{"formula": "Cu2MoSe4", "sg": "I-42m", "case": "neutral Cu vacancy, 35-atom cell", "xc": "r2SCAN+rVV10", "average outward displacement of the defect's nearest neighbors [Å]": -0.056, "largest displacement of a host atom [Å]": 0.073}
{"formula": "NbRh5Si", "sg": "P4/mmm", "case": "substitutional Au on the Rh site (11-fold site), 1-in-20 replacement", "xc": "HISS", "mean density of states in a window of roughly ±0.4 eV centred on EF [states/eV per atom]": 0.478}
{"formula": "Zr2RuPd", "sg": "P4/mmm", "case": "(110) surface, 4.6 Å film", "xc": "DFT (r2SCAN)", "surface energy γ [J m-2]": 1.5}
{"formula": "MoAl5", "sg": "R-3c", "case": "substitutional Si on the Al site (next to 9 Al and 3 Mo), 1-in-40 replacement", "xc": "DFT (r2SCAN)", "unit-cell parameter a [Å]": 4.893, "lattice parameter c [Å]": 26.21, "mean distance between the dopant and its 12 nearest neighbours [Å]": 2.759, "relative change in volume per atom [%]": -0.412}
{"formula": "LaIrRhSb2 (100)", "sg": "P4/nmm", "case": "slab thickness = 9.1 Å", "xc": "DFT-PBEsol", "WF [eV]": 4.1}
{"formula": "Pt3Zn2", "sg": "R-3m", "case": "(10-11) surface, 4.8 Å film", "xc": "DFT (LDA)", "WF [eV]": 4.9}
{"formula": "La2Ir5B4", "sg": "Fmmm", "case": "substitutional Co on the Ir site (site 2 of 3), 1-in-15 replacement", "xc": "hybrid DFT (HSE06)", "remark": "doubtful: it includes the strain energy of another functional's geometry", "substitutional energy [eV]": 1.3}
{"formula": "M-type GdTaO4", "sg": "C2/c", "case": "Li substituting for Ta, 1 in 4", "xc": "DFT-PBEsol", "unit-cell parameter a [Å]": 6.899, "length of lattice vector b [Å]": 10.98, "lattice parameter c [Å]": 5.099, "mean distance between the dopant and its 4 nearest neighbours [Å]": 2.059, "relative change in volume per atom [%]": -0.522}
{"formula": "Ti4As3", "sg": "I-43d", "case": "neutral Ti vacancy, 28-atom cell", "xc": "DFT-PBEsol", "mean density of states in a window of roughly ±0.4 eV centred on EF [states/eV per atom]": 0.727}
{"formula": "ZrAgZn2", "sg": "Fm-3m", "case": "(110) surface, 6.8 Å film", "xc": "DFT-PBEsol", "WF [eV]": 4.3}
{"formula": "GdAuCu4", "sg": "F-43m", "case": "neutral Cu-on-Au antisite defect, 24-site supercell, all Δμ = 0 relative to the elemental phases", "xc": "DFT-PBEsol", "defect formation energy [eV]": 1.1}
{"formula": "K2MoO2S2", "sg": "C2/c", "case": "substitutional Te on the S site, 1-in-8 replacement", "xc": "DFT-PBEsol", "substitutional energy [eV]": 1.1}
{"formula": "Ba2TiSe4", "sg": "P21/m", "case": "neutral Se vacancy (site 2 of 3), 28-atom cell", "xc": "DFT (r2SCAN)", "calculated maximum gap around the Fermi energy [eV]": 1.219, "calculated occupied-unoccupied gap [eV]": 0.321}
{"formula": "HfPd4Au4 (001)", "sg": "I4/mmm", "case": "slab thickness = 5.8 Å", "xc": "BEEF-vdW", "calculated electronic band gap [eV]": 0.0}
{"formula": "CrMnAl", "sg": "I4mm", "xc": "PBEsol+DMFT", "largest long-lived d-shell local moment in the paramagnetic state [Bohr magnetons]": 0.165, "highest instantaneous on-site magnetic moment of the d electrons [Bohr magnetons]": 1.965, "quasiparticle mass enhancement factor m*/mb": 1.327}
{"formula": "La2NiGeO6", "sg": "C2/m", "case": "neutral La vacancy, 30-atom cell, from the pure elements", "xc": "DFT-PBEsol", "remark": "not the ground state", "defect formation energy [eV]": 9.4}
{"formula": "Zr2CoNiSb2", "sg": "I-42d", "case": "(110) surface, 8.5 Å film", "xc": "hybrid DFT (HSE06)", "remark": "doubtful: it includes the strain energy of another functional's geometry", "surface energy γ [J m-2]": 1.5}
{"formula": "FrLi2As", "case": "(010) film, about 14 Å thick (on the ordered crystal's own axes), with Na for the outermost Li", "xc": "hybrid DFT (HSE06)", "ionisation energy [eV]": 2.1}
{"formula": "Pb2SSe", "sg": "Cm", "case": "neutral Pb vacancy (site 2 of 6), 36-atom cell, from the pure elements", "xc": "r2SCAN+SOC", "remark": "doubtful: it includes the strain energy of another functional's geometry", "defect formation energy [eV]": 2.2}
{"formula": "SrMnSb2 (100)", "sg": "P4/nmm", "case": "slab thickness = 8.7 Å", "xc": "DFT-PBEsol", "remark": "not the ground state", "total magnetic moment per atom [μB per atom]": 0.6}
{"formula": "Ta5Mo3", "sg": "Pmm2", "case": "substitutional Nb on the Mo site (next to 2 Mo and 6 Ta), 1-in-12 replacement", "xc": "hybrid DFT (HSE06)", "mean density of states in a window of roughly ±0.4 eV centred on EF [states/eV per atom]": 0.772}
{"formula": "VNbO4", "sg": "I-4m2", "case": "substitutional S on the O site (next to 1 Nb and 2 V), 1-in-20 replacement", "xc": "hybrid DFT (HSE06)", "total spin magnetic moment of the cell [Bohr magnetons]": 10, "maximum spin magnetic moment on a single atom [Bohr magnetons]": 1.630}
{"formula": "Sr2ScBiO6", "sg": "P2_1/c", "case": "substitutional Y on the Sr site, 1-in-8 replacement", "xc": "hybrid DFT (HSE06)", "calculated maximum gap around the Fermi energy [eV]": 2.603, "calculated occupied-unoccupied gap [eV]": 0.000}
{"formula": "ZrSnSe4", "sg": "Pmn2_1", "case": "ultrathin sheet, 1L", "xc": "optB88-vdW", "formation enthalpy [eV per atom]": -0.7}
{"formula": "B8 MgTe", "experiment": "MgTe (phase not stated): band gap 3.49 eV", "xc": "revM11", "calculated maximum gap around the Fermi energy [eV]": 6.188, "calculated occupied-unoccupied gap [eV]": 6.188}
{"formula": "TiHf2NbO8", "sg": "Cmmm", "xc": "DFT (r2SCAN)", "formation enthalpy [eV per atom]": -3.4}
{"formula": "Ca2Ag2Al3", "sg": "C2/m", "case": "Cd substituting for Ag, 1 in 12", "xc": "DFT (r2SCAN)", "unit-cell parameter a [Å]": 10.63, "length of lattice vector b [Å]": 4.488, "lattice parameter c [Å]": 7.009, "mean distance between the dopant and its 10 nearest neighbours [Å]": 3.041, "relative change in volume per atom [%]": 0.687}
{"formula": "NaTaN2", "sg": "I-42d", "xc": "r2SCAN+D3(BJ)", "calculated maximum gap around the Fermi energy [eV]": 3.125, "calculated occupied-unoccupied gap [eV]": 3.125}
{"formula": "MoNi2 (001)", "sg": "Cmcm", "case": "slab thickness = 6.2 Å", "xc": "DFT-PBEsol", "WF [eV]": 5.0}
{"formula": "Ba8La (100)", "sg": "I4/mmm", "case": "slab thickness = 19.0 Å", "xc": "DFT (r2SCAN)", "calculated electronic band gap [eV]": 0.0}
{"formula": "Ca6NiSb2", "sg": "P-62m", "xc": "r2SCAN+SOC", "mean density of states in a window of roughly ±0.4 eV centred on EF [states/eV per atom]": 0.555}
{"formula": "Ba2NiO4", "sg": "I4/mmm", "case": "neutral Ba interstitial, 35-atom cell", "xc": "hybrid DFT (HSE06)", "mean density of states in a window of roughly ±0.4 eV centred on EF [states/eV per atom]": 0.117}